Calculated properties

* Ag1 Bi1 Pd6 (P4/mmm, #123), neutral Va_Bi center, cell size N_atoms = 32: rev-vdW-DF2 DOS near E_F (about ±0.4 eV) 0.925 states/eV per atom
* Al5As4Sb (Imm2), neutral Sb-on-Al antisite (next to 4 As), 30-atom cell, from the pure elements: r2SCAN meta-GGA formation enthalpy 2.88 eV